HSE06 gives Cs2CeBr6 (cesium cerium bromide) (Fm-3m, cubic) a computed Eg (direct) of 2.66 eV.
r²SCAN predicts that intermetallic MgNi2Be (P4/mmm, tetragonal) has a formation energy from the elements of -0.23 eV per atom.
HSE06 gives KLiO (P63/mmc) an average volume per atom of 13.7 A^3/atom.
HSE06 predicts that SiP2OF2 (P1, triclinic) has a computed Eg (direct) of 1.20 eV.
r²SCAN predicts that TiTaH3 (R3m) has a formation energy from the elements of -0.35 eV per atom.
HSE06 gives Bi2ScO4Cl (P4/mmm) a computed bandgap of 2.63 eV.
r²SCAN gives cubic BaPtAs a minimum plasma frequency over all directions of 1.47 eV, a max. eigenvalue of the ωp tensor of 1.47 eV, an rms Fermi velocity of 2.83 10⁵ m/s, a resistivity × mean free path (ρλ) of 70.1 10⁻¹⁶ Ω m², a product of bulk resistivity and mean free path along the most favourable axis of 70.1 10⁻¹⁶ Ω m² and a ρλ along the worst axis of 70.1 10⁻¹⁶ Ω m².
r²SCAN predicts that LaFe12B6 (lanthanum iron boride) (R-3m, rhombohedral) has a net magnetic moment μ of 1.36 μ_B/atom.
r2SCAN+rVV10 gives NH4Na2I3 (Cm, monoclinic) a formation energy from the elements of -0.86 eV per atom.
r²SCAN gives CaBiO2Cl (P21/m, monoclinic) an average volume per atom of 19.8 A^3/atom.
rev-vdW-DF2 predicts that Hg3(SO4)S2 (R3m, rhombohedral) has a ρ of 4.55 g cm⁻³.
r2SCAN+rVV10 gives β2-Na2ThF6 a static dielectric constant of 14.3.